Computed values

crystal & symmetry & case & functional & ³³S NQCC [MHz] & net unpaired spin inside the atomic Voronoi polyhedron [electrons] \\
\hline
diamond cubic Si & Fd-3m & Al on Si's site next to S on Si's site, charge 0, spin 1/2, about Cs symmetry, nucleus: S with 2 Si at 2.30 Å and 1 Al at 2.43 Å, part of the defect, 2.76 Å from the atom with the most spin & r²SCAN on HSE06 geometries & 12.4 & 0.059 \\